DFT results

| formula | case | functional | remark | result |
|---|---|---|---|---|
| gaseous InCpMe2⁻ | doublet, rearranged, anion of: (cyclopentadienyl)dimethylindium | ωB97X-D3(BJ) | - | In-C distance (min.) 2.194 Å |
| gaseous InMe2(iPr)⁺ | doublet, cation of: isopropyldimethylindium | ωB97X-D3(BJ) | - | shortest center-to-ligand In-C distance 2.093 Å; longest In–C distance from the central atom to a ligand 2.520 Å; smallest C–In–C bond angle 98 degrees; largest angle subtended at In by two C atoms 162 degrees |
| gaseous InMe2(CF3) | - | PBE0-D3(BJ) | - | r$_{min}$(In–C), centre to ligand 2.145 Å; longest center-to-ligand In-C distance 2.245 Å; IAO atomic charge at the In centre 0.96 e; Bader charge of the central In atom 1.27 e |
| gaseous InMe3(CO) | - | PBE0-D3(BJ) | - | r$_{min}$(In–C), centre to ligand 2.170 Å; longest center-to-ligand In-C distance 2.736 Å; IAO atomic charge at the In centre 0.89 e; Bader charge of the central In atom 1.25 e |
| gaseous In(MeCp) | name: (methylcyclopentadienyl)indium | ωB97X-D3(BJ) | - | shortest center-to-ligand In-C distance 2.581 Å; longest In–C distance from the central atom to a ligand 2.596 Å |
| gaseous InMeF(dmp)⁻ | doublet, rearranged, anion of: (3-dimethylaminopropyl)fluoro(methyl)indium | ωB97X-D3(BJ) | the ion is at best metastable | In-C distance (min.) 2.213 Å; r(In-F) 2.083 Å; r(In-N) 3.058 Å |
| gaseous InMe2Ph | name: dimethyl(phenyl)indium | ωB97X-D3(BJ) | - | shortest center-to-ligand In-C distance 2.141 Å; longest In–C distance from the central atom to a ligand 2.148 Å; smallest C–In–C bond angle 117 degrees; largest angle subtended at In by two C atoms 125 degrees |
| gaseous In(MeCp)Me2 | name: dimethyl(methylcyclopentadienyl)indium | ωB97X-D3(BJ) | - | shortest center-to-ligand In-C distance 2.130 Å; longest In–C distance from the central atom to a ligand 3.232 Å; C–In–C angle 132 degrees; smallest C-In-MeCp angle 94 degrees; largest C-In-MeCp angle 134 degrees |
| gaseous InMe2(OSiH3)⁺ | doublet, cation of: dimethyl(siloxo)indium | ωB97X-D3(BJ) | - | shortest center-to-ligand In-C distance 2.087 Å; longest In–C distance from the central atom to a ligand 2.487 Å; r(In-O) 1.894 Å; C–In–C angle 104 degrees; smallest angle between In–C and In–O bonds at the same In atom 98 degrees; ∠(C–In–O)_max 158 degrees |
| gaseous InMe2(iBu)⁺ | doublet, cation of: isobutyldimethylindium | ωB97X-D3(BJ) | - | shortest center-to-ligand In-C distance 2.095 Å; longest In–C distance from the central atom to a ligand 2.525 Å; smallest C–In–C bond angle 98 degrees; largest angle subtended at In by two C atoms 160 degrees |